Calculated properties

[scalar-relativistic CCSD(T)] an isolated pair of neutral Sc and Zn atoms, lowest electronic state found, head-on collision, by centre-of-mass energy (remark: not checked against measurements): classical turning point at 1 eV = 2.327 angstrom, classical turning point at 3 eV = 1.955 angstrom, classical turning point at 10 eV = 1.576 angstrom, classical turning point at 30 eV = 1.266 angstrom, classical turning point at 100 eV = 0.969 angstrom, classical turning point at 300 eV = 0.725 angstrom
[HSE06 ΔSCF on r²SCAN+rVV10 geometries] bare β-Si3N4(0001), O atom (bonded to C, and to Si of the surface) of intact adsorbed CO, coverage 0.67 per nm² (remark: its lab check passed, but had no case like this; the surface is metastable, as it has a lower form; less sure, as electrons probably drifted into a level that the hole pulls down): O 1s BE (vs. E_vac of the adsorbate-free surface, one-point calibration to experiment) = 538.60 eV